DFT results

Calculations on ScMoN3 [Ama2] with DFT-HSE06 yield a computed band gap of 1.69 eV.
Calculations on MgSc2SnN4 [I-42m] with DFT-HSE06 yield a computed band gap of 3.21 eV.
Calculations on TaNi6Sn [P4/mmm] (under biaxial strain of +2% in the (110) plane) with DFT-HSE06 yield a computed band gap of 0.00 eV.
With DFT-PBEsol, we obtain for Sr2AuO2Br [R-3m] a computed band gap of 2.54 eV.